First-principles data

Crystal; Symmetry; Functional; r2SCAN+SOC band gap [eV]
HfLi₂MgO₄; I-4m2, #119; r2SCAN + SOC; 4.18
HfLa₂MgO₆; P2₁/c, #14; r2SCAN + SOC; 4.99
At₄GeLi₂; C2/m, #12; r2SCAN + SOC; 1.21
Li2ZrCl6; P-31c; r2SCAN + SOC; 3.93
Ba₃O₆W; Fm-3m, #225; r2SCAN + SOC; 3.13
C₁₄H₁₃AgN₂O₁₀; P-1, #2; r2SCAN + SOC; 2.25
Na₂O₃Pd; C2/m, #12; r2SCAN + SOC; 1.43
AsLaSrTe; R3m, #160; r2SCAN + SOC; 0.98
Ba2Ca2BiPO; I4mm; r2SCAN + SOC; 0.19
I₈Na₆Sn; Fm-3m, #225; r2SCAN + SOC; 2.89
Bi3CuO6; P2/m; r2SCAN + SOC; 0.71
K2SCl6; Fm-3m; r2SCAN + SOC; 2.09